Calculated properties

NiAs-type vanadium phosphide
functional: r2SCAN
real part of the dielectric function at 633 nm: 2.2
dielectric loss factor ε″ at 633 nm wavelength: 18

Sr$_2$GeTe$_4$ in Ama2, orthorhombic
functional: r2SCAN+rVV10
m$_h$* along a: 0.75 m_e
hole effective mass along the b axis: 0.96 m_e
m$_h$* (∥ c): 2.3 m_e

silver tellurite in P2$_1$/c, monoclinic
functional: r2SCAN shifted to the HSE06 gap
refractive index at 589 nm at 36° to the c axis: 2.27
refractive index n along [010] at λ = 589 nm: 2.33
refractive index at 589 nm in a direction 33° from the a axis: 2.34

Mg$_2$Pt$_9$In in P4/mmm, tetragonal
functional: r2SCAN
PDOS(E$_F$) of platinum 5d orbitals per eV per atom of Pt: 0.86
PDOS(E$_F$) of indium 5s orbitals per eV per atom of In: 0.14
PDOS(E$_F$) of indium 5p orbitals per eV per atom of In: 0.13